Computed values

PBE+D3(BJ) predicts that a sheet of HfTe2 [P-3m1] (3 layers) has a work function of 4.75 eV. GGA-PBE predicts that a (010) slab of zirconium titanium nitride Zr<sub>3</sub>TiN<sub>2</sub> [Amm2, No. 38] (3.8 Å thick film) has a work function of 3.52 eV. GGA-PBE predicts that a (11-20) slab of tantalum niobium carbide TaNbC<sub>2</sub> [P-6m2, No. 187] (9.2 Å thick film) has a work function of 4.06 eV. LDA predicts that Al substituting for Ge (site 3 of 3) in a sheet of GeAs (5.56% Al) has a work function of 5.59 eV. GGA-PBEsol gives a (001) slab of iron titanium sulfide FeTi<sub>2</sub>S<sub>4</sub> [C2/m, No. 12] (10.1 Å thick film) a work function of 5.05 eV. GGA-PBE predicts that the (001) surface of PdSi [P213] (9.8 Å film) has a work function of 4.59 eV. r²SCAN gives a film, in (001) orientation, of quicksilver (t ≈ 8 Å, outermost Hg atoms replaced with Zn) a work function of 4.14 eV. PBE+D3(BJ) predicts that a freestanding sheet of tungsten molybdenum telluride WMoTe<sub>4</sub> [Pm, No. 6] (number of layers: 2) has a work function of 4.39 eV. GGA-PBE gives Cl at the Se position (Cl<sub>Se</sub>) in a sheet of S2 Se2 Sn1 Zr1 (8.33% Cl doping) a work function of 5.82 eV. r2SCAN+D3(BJ) predicts that a (001) film of Sr2AuC (about 10 Å thick, with As for the outermost Au) has a work function of 2.74 eV. GGA-PBE gives a freestanding sheet of Hf1 Se1 Sn2 Te5 (remark: doubtful) a work function of 5.13 eV. rev-vdW-DF2 gives the (11-20) surface of PTaC2 [R3m] (15.2 Å film) a work function of 3.94 eV. GGA-PBE gives the (11-20) Ge1 Pb1 Si4 surface [P3m1, No. 156] (4.1 Å thick film) a work function of 4.55 eV. GGA-PBEsol gives the (110) surface of YPtSb [F-43m] (11.5 Å film) a work function of 3.68 eV. GGA-PBE predicts that a (111) slab of RhAl<sub>3</sub> intermetallic [Pm-3m, No. 221] (4.4 Å thick film) has a work function of 4.75 eV. Experiment gives In (I4/mmm) a work function of 4.09 eV (polycrystal, photoelectric effect). LDA predicts that the (110) bcc indium metal surface (15.7 Å thick film) has a work function of 4.00 eV.